| compound | system | functional | remark | result |
|---|---|---|---|---|
| substitutional Cu on the Al site at the NiAl(110)/Ru(0001) coincidence interface | interfacial solute density of one atom per 0.93 nm², 8:15 surface cells in coincidence at 30°, ruthenium layer strained by -0.2% and -2.2% | r2SCAN | not checked against measurements; an idealized interface, with no sites tried inside the Ru | segregation energy from a substitutional site in bulk NiAl (negative if bound) (most stable site) -0.11 eV |
| substitutional Ti at the Al site of the Σ5 (210)[001] symmetric tilt grain boundary in CsCl-type NiAl | Al substitutional site, 1.9 Å off the boundary plane, 1 solute/0.73 nm² | r2SCAN | not checked against measurements | segregation energy from a substitutional site in bulk NiAl (negative if bound) -0.32 eV |